First-principles data

substitutional As on the N site at the 180° domain wall lying in the (213̄0) plane of wurtzite GaN, IDB* structure, kink-kink separation 2.5 cells, kink-mediated wall motion using the existing kinks, defect charge state q = 0, areal density 1/(87 Å²) on the wall by r2SCAN+rVV10 (remark: not checked against measurements) -> Eb to the domain wall (positive if attractive) 0.043 eV, abs(ΔE) between the two domains 0.000 eV
clean copper (111) surface, reaction Hf(NMe2)4 → C8H23HfN4* + H* (by C-H scission; Hf(NMe2)4 = tetrakis(dimethylamido)hafnium) at a full inhibitor layer of pyridine (bound by pyridine → C5H4N* + ½ H2; 4.7 per nm²), less one molecule per cell,, 1.48 nm² supercell, gas pressure 10 Pa by transition-state theory on r2SCAN+rVV10 (remark: not checked against measurements; a product has no bond to the surface, and might desorb; assumes that the H is carried off; from a constrained structure, not a true saddle; with estimated vibrations) -> log10 of the net rate per site in s⁻¹ at 150 °C, for this reaction in the absence of competing ones -11.1, log10 of the net rate per site in s⁻¹ at 250 °C, for this reaction in the absence of competing ones -10.0, log10 of the net rate per site in s⁻¹ at 350 °C, for this reaction in the absence of competing ones -9.3